Calculated properties

We ran PET-MAD-S 1.6 (machine-learned potential) on hexagonal TiNb2MoN4 in P-6m2, hexagonal and found that its ΔEf is -1.15 eV/atom.

We ran revPBE on the (010) facet of orthorhombic Mg2CdO3 in Immm, orthorhombic (4.5 Å slab) and found that its VBM depth below vacuum is 4.78 eV.

We ran r²SCAN on the (100) facet of orthorhombic RhCo in Pmmn, orthorhombic (5.2 Å slab) and found that its total magnetic moment per atom is 1.61 μB per atom.

We ran PBE on the (110) facet of rock salt titanium(III) nitride in Fm-3m, cubic (10.5 Å slab) and found that its specific surface energy is 2.66 J/m^2.

We ran WC on Sb substituting for Co in stannite copper cobalt tin sulphide (1/4 substitution) (remark: doubtful: it includes the strain energy of another functional's geometry) and found that its substitutional energy is 1.33 eV.

We ran r2SCAN+D3(BJ)-ATM on the (11-20) surface of In4GaP5 in R3m (8.2 Å film) and found that its computed Eg is 1.63 eV. In the lab, bulk Ga0.2In0.8P (alloy, F-43m) shows a band gap of 1.54 eV (single crystal, 300 K, direct, absorption).

We ran PBE on the (100) facet of orthorhombic Pb3Se2Te in Immm, orthorhombic (8.9 Å slab) and found that its computed Eg (direct) is 0.824 eV.

We ran SevenNet-0+D3(BJ) (machine-learned potential) on monoclinic Sn2GeSe6 in C2/m, monoclinic and found that its compression modulus is 24 GPa.

We ran PBE+D3(BJ) on a nanosheet of monoclinic Sn3S5Se in Cm, monoclinic (layer count 2) and found that its cleavage energy is 0.34 J/m^2.

We ran revPBE on monoclinic CdBiO2Br in P2_1/m, monoclinic and found that its ΔEf is -1.04 eV/atom.

When a neutral S vacancy (site 1 of 3) in a sheet of Ga8Se5S3 (32-atom cell, from the pure elements) is calculated with r2SCAN+D3(BJ) (remark: doubtful: it includes the strain energy of another functional's geometry), the ΔEf is 3.37 eV.

We ran PBEsol on the (11-20) facet of trigonal PdNiAgIn2 in P3m1, trigonal (4.4 Å slab) (remark: doubtful) and found that its mean density of states in a window of roughly ±0.2 eV centred on EF is 0.632 states/eV per atom.

When Al substituting for Si (site 3 of 4) in monoclinic TiPdNi2Si4 in Pm, monoclinic (dopant: Al, 6.25%) is calculated with PBEsol, the length of lattice vector a is 5.666 Å, the b-axis length is 2.967 Å, the length of lattice vector c is 6.406 Å, the ⟨d⟩ from the doped site to its 10 NNs is 2.716 Å and the relative variation of the volume per atom is 0.653 %.

When rhombohedral ordered K0.5Na0.5NbO3 in R3, rhombohedral is calculated with PBEsol, the effective mass of electrons is 0.86 m₀.

We ran PBE on the (0001) facet of rhombohedral Rh2O3 (dirhodium trioxide) in R-3c, rhombohedral (7.0 Å slab) and found that its VBM depth below vacuum is 4.89 eV.

We ran PET-OMat-S+D3(BJ) (machine-learned potential) on a neutral native Sn interstitial in monoclinic HfSn3S8 in Cm, monoclinic (24-atom cell, chemical potentials of the pure elements) and found that its ΔEf is 0.09 eV.

When a neutral native Nb interstitial in Nb2AlC MAX phase (32-atom cell, chemical potentials of the pure elements) is calculated with PET-MAD-S 1.6 (machine-learned potential), the ΔEf is 2.72 eV.

We ran PBEsol on a (001) slab of NiCu6 (~8 Å thick ({311} of the parent cubic lattice), outermost Cu replaced by Au) and found that its mean density of states in a window of roughly ±0.2 eV centred on EF is 0.404 states/eV per atom.

When a nanosheet of O1-nickel(IV) oxide in P-3m1, trigonal (layer count 4) is calculated with PBE+D3(BJ), the cleavage energy is 0.34 J/m^2.

When the (11-20) surface of GaBNSb in P3m1 (8.6 Å film) is calculated with PBE, the mean density of states in a window of roughly ±0.2 eV centred on EF is 0.086 states/eV per atom.

When Ni substituting for Pt in cubic PtHg4 in Im-3m, cubic (1/5 substitution) is calculated with PBE (remark: doubtful: it includes the strain energy of another functional's geometry), the substitutional energy is 0.74 eV.

When rhombohedral ordered In0.5Al0.5Sb in R3m, rhombohedral is calculated with MACE-MPA-0 (machine-learned potential), the volume per atom is 32.9 Å³ per atom.

We ran PBEsol on the (001) surface of η-AuSn4 in Ccce (13.3 Å film) and found that its mean density of states in a window of roughly ±0.2 eV centred on EF is 0.496 states/eV per atom.

We ran r²SCAN on a neutral vacant Ru site in orthorhombic ZrRuO4 in Cmmm, orthorhombic (24-atom cell, chemical potentials of the pure elements) (remark: doubtful: it includes the strain energy of another functional's geometry) and found that its ΔEf is 5.51 eV.

When the (010) surface of Sb4Se3Te3 in C2/m (4.2 Å film) is calculated with PBE+D3(BJ) (remark: doubtful: it includes the strain energy of another functional's geometry), the specific surface energy is 0.42 J/m^2.

When the (101) facet of tetragonal PdNi2 in I4/mmm, tetragonal (7.7 Å slab) is calculated with MACE-MPA-0 (machine-learned potential), the specific surface energy is 2.02 J/m^2.

When Ag substituting for Zn in tetragonal Zn2SiO4 (zinc orthosilicate) in I-42d, tetragonal (1/8 substitution) is calculated with PBE, the substitutional energy is 3.79 eV.

We ran PBE on rhombohedral Lu2Pt2BiSb in R3m, rhombohedral and found that its computed Eg is 0.00 eV.

We ran PBE on monoclinic VNbAs2Br2 in Cm, monoclinic and found that its mean density of states in a window of roughly ±0.2 eV centred on EF is 0.664 states/eV per atom, its spin polarization around the Fermi energy is -35.00 % and its highest spin moment of any atom is 1.125 μB.

We ran r²SCAN on orthorhombic Ba2Fe4P3Br3 in Amm2, orthorhombic and found that its mean density of states in a window of roughly ±0.4 eV centred on EF is 0.406 states/eV per atom, its spin polarization around the Fermi energy is -36.41 % and its highest spin moment of any atom is 2.890 μB.

We ran PET-OMAD-S+D3(BJ) (machine-learned potential) on a sheet of Al2TeSe in R3m (1 layer) and found that its cleavage energy is 0.45 J/m^2.

We ran PBEsol on the (11-20) facet of trigonal TaSi3C4 in P3m1, trigonal (7.8 Å slab) and found that its avg. NN distance rNN is 1.866 Å, its film thickness measured between the outermost atomic centers is 6.650 Å and its shortest nearest-neighbor distance is 1.770 Å.